First-principles data

| Crystal | Space group | System | Functional | E_vac − E_CBM [eV] |
|---|---|---|---|---|
| TlVC2 | No. 160 | (11-20) face, film thickness 3.5 Å | GGA-PBE | 3.80 |